Relaxed structures from a DFT study of Cu on Ga's site at the perfect screw dislocation in GaAs (F-43m)

They can include metastable forms and reference structures, such as a clean host or a free molecule. Learned potentials proposed many of the starting structures, and made any amorphous part.

The defect in the dipole's cell (As288CuGa287, charge +2), relaxed in r2SCAN:
576
Lattice="21.2493 -19.6576 2.0034 20.655 19.6576 -2.0062 0 0 16.0337" pbc="T T T"
Ga 30.105 10.242 -0.994
As 27.773 9.478 -0.771
Ga 13.837 6.881 -0.67
As 13.842 9.336 -0.741
As 25.453 6.205 -0.568
Ga 16.152 10.177 -0.596
Ga 23.115 10.271 -0.575
As 16.151 12.634 -0.565
Ga 25.428 13.564 -0.61
As 18.505 6.127 -0.5
Ga 20.81 6.973 -0.488
As 20.804 9.427 -0.533
As 23.111 12.725 -0.517
Ga 18.46 13.477 -0.479
Ga 18.531 3.675 -0.35
As 18.438 15.931 -0.336
Ga 20.74 16.786 -0.307
Ga 16.431 0.381 -0.033
Ga 23.203 0.444 -0.01
Ga 40.743 0.405 0.011
As 20.666 19.235 -0.043
As 27.943 -0.359 0.129
Ga 5.793 0.48 0.106
As 25.699 -3.669 0.426
Ga 14.125 -2.954 0.385
As 5.689 2.919 0.382
Ga 35.979 3.617 0.389
Ga 27.991 -2.78 0.517
As 33.663 2.734 0.514
Ga 8.005 3.687 0.623
As 11.856 -3.882 0.69
As 8.009 6.153 0.741
Ga 11.814 -6.295 0.762
As 30.4 -6.963 0.868
Ga 31.284 6.962 0.857
As 10.335 9.387 0.998
As 31.29 9.415 0.957
As 9.461 -6.965 1.104
Ga 28.921 3.756 1.117
Ga 10.329 6.925 1.074
Ga 32.711 -6.174 1.202
As 28.952 6.205 1.17
Ga 12.665 10.157 1.216
As 32.706 -3.685 1.281
As 12.727 2.78 1.338
Ga 26.605 10.3 1.269
As 26.613 12.754 1.347
As 15.016 6.088 1.381
Ga 24.283 7.015 1.443
As 17.32 9.38 1.426
As 24.289 9.467 1.412
Ga 14.98 13.443 1.426
Ga 7.043 -2.767 1.518
Ga 15.028 3.63 1.53
As 21.979 6.166 1.527
Ga 17.326 6.924 1.48
Ga 19.631 10.221 1.472
As 19.623 12.676 1.519
Ga 21.932 13.519 1.513
As 4.741 -3.637 1.571
Ga 35.033 -2.928 1.577
As 26.635 2.933 1.565
As 10.717 -0.57 1.661
As 19.701 2.854 1.693
Ga 21.993 3.714 1.671
As 21.899 15.97 1.669
As 34.897 -0.474 1.859
Ga 12.95 0.366 1.925
Ga 26.614 0.494 1.916
As 17.498 -0.454 2.043
As 24.363 -0.396 2.037
Ga 2.29 0.439 1.994
Ga 19.782 0.409 2.001
Ga 37.231 0.38 1.98
As 6.962 -0.334 2.089
As 20.015 -16.804 2.273
Ga 22.319 -15.952 2.297
As 22.197 -3.692 2.315
Ga 17.57 -2.904 2.289
As 37.176 2.821 2.343
As 22.286 -13.5 2.438
As 19.922 -6.987 2.449
As 15.27 -3.752 2.409
Ga 24.497 -2.843 2.356
Ga 4.538 3.726 2.404
Ga 17.633 -12.739 2.475
Ga 24.598 -12.668 2.519
As 17.621 -10.282 2.533
Ga 19.935 -9.443 2.492
Ga 15.281 -6.204 2.537
Ga 22.231 -6.148 2.462
As 15.313 -13.579 2.56
As 24.591 -10.21 2.555
As 26.904 -6.918 2.629
Ga 10.615 -2.914 2.609
Ga 32.527 3.632 2.641
Ga 12.968 -9.472 2.74
Ga 26.904 -9.377 2.695
As 29.238 -3.645 2.655
As 9.177 3.008 2.726
As 12.969 -7.026 2.764
Ga 29.233 -6.125 2.816
As 32.475 6.095 2.784
Ga 30.111 10.256 3.011
Ga 9.079 0.603 3.068
As 30.136 3.01 3.121
As 11.522 6.1 3.146
As 33.92 -7.047 3.199
Ga 8.289 -6.095 3.173
Ga 11.525 3.633 3.238
Ga 27.766 7.028 3.199
As 27.78 9.476 3.233
Ga 31.542 -3.007 3.336
Ga 13.839 6.909 3.342
As 13.831 9.371 3.271
As 8.317 -3.628 3.353
As 25.458 6.206 3.439
Ga 16.149 10.187 3.412
Ga 23.113 10.263 3.433
As 16.143 12.646 3.444
Ga 25.425 13.551 3.397
As 18.498 6.116 3.509
Ga 20.804 6.966 3.522
As 20.802 9.419 3.475
As 23.11 12.715 3.49
Ga 18.455 13.485 3.53
As 36.222 -3.755 3.558
Ga 3.547 -2.834 3.637
As 16.215 2.808 3.595
Ga 25.455 3.758 3.556
Ga 38.526 -2.904 3.685
Ga 29.845 0.731 3.732
As 23.169 2.895 3.695
Ga 18.52 3.661 3.66
As 18.427 15.941 3.675
Ga 20.73 16.794 3.706
As 38.457 -0.451 3.927
As 3.391 -0.396 3.981
As 20.959 -0.423 4.028
As 27.766 -0.394 4.037
Ga 16.264 0.372 3.986
Ga 33.968 0.406 4.006
Ga 40.755 0.406 3.987
Ga 23.228 0.451 3.997
As 20.641 19.242 3.979
As 13.939 -0.484 4.079
Ga 5.659 0.436 4.069
As 23.484 -16.772 4.278
Ga 18.838 -15.992 4.304
As 18.738 -3.727 4.308
Ga 21.036 -2.874 4.288
As 31.757 -0.624 4.322
Ga 18.762 -6.181 4.447
As 25.681 -3.656 4.432
Ga 14.081 -2.927 4.394
As 5.712 2.903 4.392
Ga 36.03 3.654 4.411
As 18.805 -13.538 4.457
As 25.762 -13.479 4.53
Ga 21.119 -12.697 4.45
As 21.104 -10.241 4.498
Ga 23.419 -9.408 4.543
As 16.453 -7.021 4.526
As 23.405 -6.949 4.492
Ga 27.998 -2.857 4.546
Ga 14.151 -12.76 4.608
Ga 16.46 -9.474 4.553
Ga 25.718 -6.121 4.59
As 33.715 2.805 4.561
Ga 28.076 -12.667 4.707
As 14.145 -10.311 4.692
As 28.074 -10.213 4.72
As 11.747 -3.662 4.677
Ga 8 3.825 4.684
Ga 11.76 -6.144 4.763
As 7.988 6.247 4.765
As 30.408 -6.988 4.876
Ga 31.299 6.952 4.853
Ga 30.401 -9.447 4.952
As 10.337 9.401 5.009
As 31.29 9.406 4.955
As 9.451 -6.943 5.12
Ga 10.333 6.941 5.081
Ga 32.762 -6.329 5.198
Ga 28.889 3.801 5.207
As 28.953 6.228 5.172
As 32.807 -3.901 5.272
Ga 12.664 10.167 5.256
Ga 26.602 10.283 5.276
As 12.721 2.73 5.376
As 15.01 6.069 5.385
As 17.319 9.376 5.429
As 24.286 9.459 5.421
As 26.601 12.735 5.36
Ga 14.982 13.44 5.447
Ga 7.063 -2.812 5.493
Ga 15.025 3.605 5.545
As 21.979 6.163 5.535
Ga 17.32 6.917 5.488
Ga 24.283 7.009 5.451
Ga 19.631 10.221 5.478
As 19.626 12.678 5.522
Ga 21.938 13.524 5.518
As 4.748 -3.655 5.574
Ga 35.082 -2.965 5.579
As 26.62 2.938 5.586
Ga 9.045 0.549 5.673
As 19.703 2.853 5.698
Ga 21.996 3.712 5.677
As 21.912 15.978 5.67
As 35.151 -0.503 5.904
As 17.506 -0.46 5.991
As 6.835 -0.393 6.02
Ga 2.283 0.44 6.037
Ga 19.785 0.406 5.978
Ga 37.404 0.385 6.001
Ga 26.625 0.511 5.996
As 24.378 -0.395 6.057
Ga 12.853 0.326 6.141
As 20.01 -16.806 6.275
Ga 22.315 -15.959 6.299
As 22.206 -3.686 6.332
Ga 17.564 -2.907 6.284
As 22.287 -13.506 6.445
As 15.265 -3.76 6.389
Ga 24.509 -2.845 6.387
As 37.207 2.818 6.356
Ga 4.535 3.725 6.385
Ga 17.643 -12.724 6.485
Ga 24.599 -12.671 6.529
As 17.626 -10.271 6.547
Ga 19.941 -9.436 6.503
As 19.927 -6.981 6.464
Ga 15.28 -6.212 6.531
Ga 22.237 -6.144 6.475
As 15.326 -13.555 6.581
As 24.585 -10.216 6.563
As 26.891 -6.948 6.633
Ga 12.965 -9.476 6.711
Ga 26.904 -9.408 6.698
As 12.961 -7.025 6.709
As 29.212 -3.704 6.656
As 9.172 2.861 6.658
Ga 32.518 3.672 6.669
Ga 29.215 -6.172 6.818
Ga 10.612 -3.017 6.823
As 31.728 -0.664 6.822
As 32.469 6.122 6.803
Ga 30.106 10.233 7.02
As 10.699 -0.593 7.087
As 11.507 6.093 7.149
Ga 8.267 -6.108 7.194
Ga 31.545 -3.102 7.167
As 30.126 3.013 7.175
Ga 11.479 3.631 7.213
Ga 27.764 7.012 7.232
As 27.777 9.458 7.242
As 33.915 -7.033 7.268
Ga 13.837 6.88 7.346
As 13.843 9.334 7.273
As 8.273 -3.653 7.394
Ga 29.806 0.662 7.4
Ga 16.152 10.176 7.42
Ga 23.115 10.269 7.441
Ga 25.426 13.565 7.404
As 18.504 6.126 7.517
As 25.453 6.2 7.451
Ga 20.809 6.973 7.53
As 20.803 9.426 7.484
As 16.152 12.633 7.452
As 23.111 12.724 7.5
Ga 18.462 13.477 7.537
As 36.217 -3.759 7.595
Ga 3.562 -2.821 7.637
As 16.239 2.814 7.61
Ga 25.442 3.758 7.593
Ga 38.521 -2.907 7.708
As 23.159 2.89 7.708
Ga 18.532 3.675 7.668
As 18.441 15.931 7.681
Ga 20.742 16.787 7.709
Ga 33.875 0.375 7.841
As 38.463 -0.459 8.001
As 3.488 -0.38 7.992
As 20.933 -0.418 8.036
Ga 16.43 0.38 7.987
Ga 23.218 0.447 8.022
Ga 40.746 0.406 8.025
As 20.667 19.235 7.973
As 14.19 -0.507 8.065
As 27.803 -0.404 8.097
Ga 5.793 0.48 8.123
As 23.476 -16.768 8.289
Ga 18.855 -15.981 8.317
As 18.726 -3.719 8.314
Ga 21.026 -2.869 8.298
Ga 14.124 -2.956 8.403
As 5.689 2.919 8.399
Ga 36.007 3.625 8.411
As 18.814 -13.532 8.465
As 25.765 -13.478 8.542
Ga 21.126 -12.694 8.457
As 21.11 -10.239 8.506
As 16.442 -7.011 8.537
As 23.412 -6.947 8.503
Ga 18.754 -6.174 8.456
As 25.705 -3.66 8.451
Ga 14.149 -12.732 8.623
Ga 16.453 -9.466 8.565
Ga 23.423 -9.406 8.554
Ga 25.728 -6.125 8.601
Ga 28.032 -2.87 8.572
As 33.675 2.76 8.558
Ga 8.005 3.686 8.64
As 14.128 -10.276 8.701
As 28.074 -10.194 8.747
As 11.855 -3.885 8.707
Ga 28.072 -12.644 8.752
Ga 11.813 -6.299 8.779
As 8.009 6.152 8.758
As 30.403 -6.966 8.89
Ga 31.293 6.954 8.886
Ga 30.408 -9.436 8.968
As 10.334 9.387 9.017
As 31.29 9.408 8.972
As 9.46 -6.972 9.12
Ga 10.329 6.925 9.091
Ga 32.716 -6.177 9.217
As 28.954 6.206 9.198
Ga 12.666 10.155 9.23
As 32.705 -3.682 9.302
Ga 28.885 3.768 9.27
Ga 26.602 10.301 9.277
As 12.727 2.78 9.354
As 15.015 6.088 9.397
As 17.32 9.381 9.443
As 24.289 9.464 9.428
As 26.612 12.754 9.358
Ga 14.98 13.444 9.441
Ga 7.043 -2.767 9.535
Ga 15.028 3.631 9.546
As 21.977 6.164 9.544
Ga 17.326 6.925 9.497
Ga 24.281 7.011 9.467
Ga 19.63 10.222 9.489
As 19.622 12.676 9.537
Ga 21.931 13.52 9.529
As 4.739 -3.636 9.588
Ga 35.041 -2.93 9.59
As 26.613 2.937 9.611
As 10.716 -0.571 9.678
As 19.703 2.852 9.71
Ga 21.996 3.713 9.695
As 21.898 15.971 9.686
As 34.91 -0.478 9.902
Ga 12.949 0.366 9.942
Ga 2.29 0.44 10.01
Ga 19.79 0.408 10.023
Ga 37.245 0.381 10.001
Ga 26.653 0.521 10.047
As 17.503 -0.454 10.06
As 24.4 -0.393 10.062
As 6.961 -0.334 10.106
As 20.016 -16.803 10.29
Ga 22.32 -15.951 10.314
As 22.206 -3.687 10.334
Ga 17.57 -2.904 10.306
As 15.27 -3.753 10.425
Ga 24.509 -2.843 10.396
As 37.18 2.82 10.37
Ga 4.538 3.726 10.421
As 22.287 -13.499 10.455
Ga 17.637 -12.735 10.492
Ga 24.599 -12.667 10.536
Ga 19.938 -9.441 10.509
As 19.925 -6.984 10.466
Ga 22.235 -6.144 10.481
As 15.315 -13.575 10.581
As 17.623 -10.28 10.551
As 24.592 -10.208 10.573
Ga 15.28 -6.205 10.554
Ga 10.614 -2.915 10.625
Ga 26.905 -9.377 10.713
As 26.905 -6.917 10.652
As 29.25 -3.645 10.704
As 9.177 3.007 10.742
Ga 32.509 3.643 10.717
Ga 12.968 -9.476 10.758
As 12.968 -7.029 10.78
Ga 29.235 -6.131 10.84
As 32.478 6.104 10.817
Ga 30.111 10.258 11.028
Ga 9.079 0.603 11.085
As 33.922 -7.05 11.214
Ga 8.289 -6.097 11.188
As 30.14 3.01 11.218
As 11.522 6.101 11.163
Ga 27.754 7.049 11.226
As 27.775 9.491 11.242
Ga 11.525 3.633 11.255
As 13.83 9.373 11.288
As 8.316 -3.629 11.368
Ga 31.563 -2.981 11.365
Ga 13.839 6.91 11.359
Ga 16.147 10.189 11.429
Ga 23.112 10.264 11.449
Ga 25.424 13.552 11.41
As 18.497 6.116 11.525
As 25.456 6.202 11.46
Ga 20.804 6.966 11.54
As 20.802 9.419 11.491
As 16.141 12.647 11.461
As 23.109 12.716 11.506
Ga 18.453 13.486 11.547
As 36.222 -3.756 11.575
As 16.215 2.809 11.611
Ga 25.452 3.754 11.632
Ga 38.526 -2.904 11.7
Ga 3.546 -2.833 11.653
As 23.166 2.891 11.719
Ga 18.52 3.662 11.676
As 18.424 15.941 11.693
Ga 20.728 16.794 11.724
As 38.462 -0.452 11.949
As 3.389 -0.395 11.997
As 20.976 -0.421 12.042
Ga 16.264 0.372 12
Ga 23.254 0.447 12.036
Ga 33.968 0.414 12.046
Ga 40.757 0.406 12.003
Ga 29.896 0.759 12.02
As 20.64 19.242 11.997
As 13.939 -0.483 12.094
As 27.794 -0.374 12.123
Ga 5.658 0.437 12.086
As 23.484 -16.771 12.295
Ga 18.841 -15.991 12.323
As 18.74 -3.725 12.323
Ga 21.038 -2.871 12.307
Ga 14.081 -2.926 12.409
As 31.794 -0.653 12.387
As 5.712 2.904 12.409
Ga 36.017 3.652 12.437
As 18.806 -13.538 12.475
As 25.762 -13.479 12.547
Ga 21.12 -12.696 12.468
As 21.105 -10.24 12.515
As 16.454 -7.019 12.543
As 23.407 -6.946 12.511
Ga 18.763 -6.179 12.464
As 25.691 -3.649 12.463
Ga 14.155 -12.757 12.634
Ga 16.461 -9.472 12.572
Ga 23.42 -9.406 12.561
Ga 25.719 -6.114 12.614
Ga 28.011 -2.847 12.6
As 33.709 2.809 12.616
Ga 28.075 -12.667 12.724
As 14.146 -10.308 12.711
As 28.074 -10.214 12.738
As 11.747 -3.66 12.692
Ga 7.999 3.825 12.701
Ga 11.761 -6.142 12.779
As 7.988 6.247 12.782
As 30.407 -6.986 12.899
Ga 31.291 6.969 12.888
Ga 30.399 -9.444 12.97
As 10.337 9.403 13.026
As 31.293 9.421 12.973
As 9.451 -6.941 13.135
Ga 10.333 6.943 13.098
Ga 32.764 -6.33 13.213
As 28.939 6.277 13.189
As 32.813 -3.914 13.291
Ga 28.895 3.865 13.298
Ga 12.663 10.169 13.274
Ga 26.599 10.29 13.293
As 12.721 2.73 13.393
As 15.01 6.07 13.401
As 17.319 9.378 13.446
As 24.284 9.463 13.437
As 26.6 12.741 13.375
Ga 7.063 -2.811 13.509
Ga 17.32 6.918 13.505
Ga 24.282 7.014 13.472
Ga 19.631 10.222 13.495
As 19.626 12.678 13.539
Ga 14.978 13.445 13.465
Ga 21.938 13.524 13.534
As 4.747 -3.654 13.59
Ga 35.077 -2.956 13.592
As 26.638 2.919 13.622
Ga 15.025 3.606 13.561
As 21.978 6.163 13.551
Ga 9.044 0.55 13.69
As 19.7 2.853 13.714
Ga 21.993 3.711 13.699
As 21.911 15.979 13.687
As 35.154 -0.505 13.933
As 17.506 -0.459 14.002
As 6.834 -0.392 14.037
Ga 19.786 0.406 13.988
Ga 37.396 0.383 14.02
As 24.408 -0.381 14.087
Ga 2.282 0.439 14.055
Ga 26.696 0.479 14.146
Ga 12.853 0.326 14.157
As 20.01 -16.806 14.294
Ga 22.315 -15.959 14.316
As 22.205 -3.684 14.348
Ga 17.564 -2.906 14.299
As 15.266 -3.757 14.404
Ga 24.504 -2.83 14.412
As 37.204 2.816 14.376
Ga 4.534 3.725 14.402
As 22.287 -13.506 14.462
Ga 17.642 -12.723 14.504
Ga 24.599 -12.67 14.545
Ga 19.94 -9.435 14.52
As 19.927 -6.98 14.48
Ga 15.282 -6.208 14.548
Ga 22.236 -6.141 14.493
As 15.327 -13.554 14.604
As 17.627 -10.27 14.564
As 24.585 -10.216 14.58
Ga 12.967 -9.467 14.73
Ga 26.903 -9.405 14.714
As 12.963 -7.018 14.725
As 26.892 -6.947 14.652
As 29.226 -3.687 14.691
As 9.172 2.862 14.674
Ga 32.429 3.694 14.722
Ga 29.21 -6.146 14.834
Ga 10.613 -3.016 14.84
As 32.479 6.143 14.825
As 31.622 -0.631 14.879
As 10.7 -0.592 15.103
As 30.12 2.941 15.129
Ga 8.268 -6.105 15.211
Ga 31.577 -3.038 15.173
Ga 11.479 3.632 15.229
As 11.507 6.094 15.165
As 33.913 -7.033 15.286
Cu 29.802 0.683 15.31
Ga 27.761 7.037 15.253
As 8.274 -3.651 15.409
As 36.21 -3.756 15.612
As 16.238 2.815 15.627
Ga 25.447 3.758 15.601
Ga 38.514 -2.907 15.726
Ga 3.561 -2.823 15.654
As 23.159 2.892 15.724
Ga 33.766 0.306 15.83
As 38.46 -0.459 16.018
As 3.487 -0.381 16.01
As 20.921 -0.418 16.048
As 14.191 -0.505 16.08
As 23.476 -16.769 16.306
Ga 18.849 -15.983 16.335
As 18.723 -3.718 16.33
Ga 21.021 -2.868 16.31
As 18.812 -13.534 16.483
Ga 21.123 -12.696 16.474
As 21.107 -10.243 16.523
As 23.407 -6.954 16.519
Ga 18.754 -6.172 16.472
As 25.764 -13.478 16.558
Ga 14.148 -12.719 16.642
Ga 16.456 -9.46 16.582
Ga 23.419 -9.409 16.57
As 16.443 -7.007 16.553
Ga 25.718 -6.124 16.614
As 14.133 -10.265 16.718
Ga 28.072 -12.644 16.769
As 28.074 -10.193 16.763
Ga 30.407 -9.43 16.983
